Computed values

Formula  Symmetry  Case  Method  Calculated lowest direct band-gap energy E_dir [eV]
AlGaIn2O6  R3  (0001)-plane biaxial strain: -0.8%  PBE0@PBE  4.416